Compound & Symmetry & Functional & Result \\
\hline
Rb$_6$InP$_3$ & P1 & r2SCAN+rVV10 shifted to the HSE06 gap & static index of refraction (electronic only) 2.41; high-frequency dielectric constant ε$_∞$ 5.79; index of refraction at 589 nm 3.04; long-wavelength Δn 0.334; optical birefringence at 589 nm 0.677; photon energy at which the direct absorption coefficient reaches 1 μm⁻¹ 1.53 eV \\
La$_{15}$FeGe$_9$ & P6$_3$mc & DFT-r2SCAN & ΔH$_f$ -0.7 eV per atom \\